DFT results

formula & case & theory & remark & thermochemical threshold energy at 0 K [eV] \\
\hline
the gas-phase dissociative electron attachment e⁻ + Cu(hfac)2 → Cu(hfac)⁻ + hfac & hfac: hexafluoroacetylacetonato & B2GP-PLYP-D3(BJ)//ωB97X-D3(BJ) & not checked against measurements & 1.38 \\
gas-phase dissociative electron attachment e⁻ + AsMe2(OtBu) → AsMe2⁻ + OtBu & - & B2GP-PLYP-D3(BJ)//ωB97X-D3(BJ) & not checked against measurements & 2.58 \\